{"compound": "a-InGaZnO4 model prepared by cooling at 3 K/ps", "system": "In atom (bonded to 5 O; 3.48 Å from the defect) at interstitial H (charge -1; as H on metal; nearest metals Ga at 1.7 Å, Zn at 1.9 Å, Ga at 2.4 Å, Ga at 2.6 Å and Ga at 3.2 Å)", "method": "LAK on r²SCAN geometries", "remark": "such values missed their lab check, which had only other elements; a learned potential made the glass; usually not the lowest form at this charge", "quadrupole coupling C_Q of ¹¹⁵In [MHz]": 168}
{"compound": "amorphous mixed oxide of indium, gallium and zinc in the atomic proportions 2:1:1", "system": "In atom (bonded to 5 O; to 6 O without the defect; 2.82 Å from the defect) at interstitial H (charge +1; as a hydroxyl; nearest metals Zn at 2.5 Å, In at 2.7 Å, In at 2.8 Å, In at 3.2 Å and In at 3.2 Å)", "method": "HSE06 on r²SCAN geometries", "remark": "such values missed their lab check, which had only other elements; a learned potential made the glass; the sign means little, as η is near 1", "quadrupole coupling C_Q of ¹¹⁵In [MHz]": 271}
{"compound": "In2O3 with an amorphous structure", "system": "In atom (bonded to 6 O; 2.66 Å from the defect) (the lower in coupling of 2 such) at an O vacancy holding two H (charge +2; as one H on metal and a hydroxyl; the missing O was bonded to 4 In; nearest metals In at 2.0 Å, In at 2.3 Å, In at 2.4 Å, In at 3.0 Å and In at 3.7 Å)", "method": "DFT-r2SCAN", "remark": "such values missed their lab check, which had only other elements; a learned potential made the glass", "quadrupole coupling C_Q of ¹¹⁵In [MHz]": -166, "field-gradient asymmetry η": 0.38}